Compound  Symmetry  Functional  Result
ZrSe2S  P21/m  r2SCAN+rVV10  electrons per atom (filled shells, Zr 4d) 2.8; electrons per atom (filled shells, Se 4p) 4.4; band centre from the valence band top (filled shells, Se 4p) -2.83 eV; electrons per atom (filled shells, S 3p) 4.3; band centre from the valence band top (filled shells, S 3p) -3.58 eV
Na2Cu(C5O5)2·6H2O  P-1  r2SCAN+rVV10  effective density of valence states at 300 K 1.8e+20 per cm³; distance to the next valence band of its spin 0.09 eV; distance to the valence top of the other spin 0.01 eV
Li2PdP4O12  P-1  r²SCAN  electrons per atom (filled shells, Pd 4d) 8.5; band centre from the valence band top (filled shells, Pd 4d) -1.12 eV; electrons per atom (filled shells, P 3p) 1.1; band centre from the valence band top (filled shells, P 3p) -6.63 eV; electrons per atom (filled shells, O 2p) 4.9; band centre from the valence band top (filled shells, O 2p) -3.98 eV
Ti5Bi  P-62m  r²SCAN  interband ε2 (3 eV) 17; interband ε2 (5 eV) 8.3